Computed values

Cu$_2$InAlS$_4$ (space group No. 121)
functional: HSE06
electron effective mass: 0.22 electron masses

PbZnSeTe (space group No. 156)
functional: BLYP
theoretical band gap: 0.47 eV

MgBe$_2$ZnS$_4$ (space group No. 111), (001)-plane biaxial strain: -1%
functional: HSE06
lowest optical phonon at the zone centre (negative if imaginary): 119.4 cm⁻¹

Na$_2$N$_3$Br (space group No. 127)
functional: revTPSS
volume: 17.4 Å³ per atom

RbKO (space group No. 131)
functional: PBEsol
lowest optical phonon at the zone centre (negative if imaginary): 30.28 cm⁻¹
mean electronic relative permittivity: 3.416
long-wavelength refractive index (mean over directions): 1.848

Pb$_3$Ga$_3$Ge$_2$SbO$_{14}$ (space group No. 150)
functional: DD-r²SCANH+SOC
theoretical band gap: 4.55 eV

Cs$_4$IrO$_4$ (space group No. 12)
functional: r2SCAN
lowest optical phonon at the zone centre (negative if imaginary): 56.82 cm⁻¹

Mg$_2$Zn$_2$HfSnO$_8$ (space group No. 12)
functional: SevenNet-l3i5 (machine-learned potential)
volume: 12.0 Å³ per atom

Co$_3$RhSi$_8$ (space group No. 89)
functional: MS2
remark: doubtful: it includes the strain energy of another functional's geometry
energy of mixing from CoSi2 and RhSi2 in the I4/mcm structure: 21.43 meV/atom

ZrRhPdCu (space group No. 47)
functional: SCAN+rVV10
density of states within about 0.2 eV of the Fermi level: 0.197 states/eV per atom
mean Fermi velocity: 3.997 10⁵ m/s

AlInTe$_2$ (space group No. 23)
functional: PET-OMat-S (machine-learned potential)
volume: 31.2 Å³ per atom

SrGeS$_2$ (space group No. 166)
functional: PBEsol
elastic constant C13: 46.63 GPa
elastic constant C33: 99.73 GPa
elastic constant C44: 52.88 GPa
Poisson's ratio (Hill average): 0.251
longitudinal speed of sound in a polycrystal: 5.227 km/s
transverse speed of sound in a polycrystal: 3.014 km/s